DFT results

- pristine iridium (111) substrate, surface Ir atom (bonded to 9 Ir, and to N of the adsorbate; 0.1 Å above the adsorbate-free surface's top heavy atom) beside intact adsorbed N2O, coverage 0.98 per nm²: r²SCAN ΔSCF on r²SCAN+rVV10 geometries (remark: at best metastable, as a reacted form is lower) binding energy of the Ir 4f7/2 photoemission line (zero at the Fermi level, calibrated using one measured line) 60.76 eV, Ir 4f7/2 core-level shift with respect to the substrate line -0.05 eV, initial-state contribution to the Ir 4f7/2 core-level shift relative to the substrate peak -0.11 eV, core-hole screening contribution to the Ir 4f7/2 BE shift relative to the substrate signal 0.06 eV